Simulation summary

- low-density a-InGaZnO4 (ρ = 5.53 g/cm³), O atom (neighbours Ga at 1.89 Å (which has 5 O), Zn at 2.02 Å (4 O), In at 2.04 Å (5 O)), defect-free, quenched sample 7: r2SCAN (remark: not checked against measurements; a learned potential made the glass) O 1s XPS binding energy shift (initial-state approximation) referenced to the mean of all O sites in the defect-free film -0.03 eV